## monoclinic strontium mercury rhenium oxide SrHgRe2O8 [C2/m]
r²SCAN+rVV10 shifted to the HSE06 gap results
onset of direct absorption at 1 per μm: 3.34 eV
calculated onset above band gap: 0.01 eV
onset of direct absorption at 10 per μm: 3.66 eV
direct absorption at 589 nm: 0.00 per μm
efficiency of an ideal solar cell 0.5 μm thick by direct absorption: 2.0 %